Computed values

Within DFT-r2SCAN, KMg6(P3O10)(P2O7)2 in P21/m is found to have a cell volume per atom of 11.1 Å³/atom.
C18H14ClF3O2 in P21 was studied in r2SCAN+rVV10, where its cell volume per atom equals 10.1 Å³/atom.
Within r2SCAN+U, Cr3O8 in Pnnm is found to have a cell volume per atom of 13.9 Å³/atom.
Y4PdPt3 in Pmm2 was studied in DFT-r2SCAN, where its cell volume per atom equals 22.2 Å³/atom.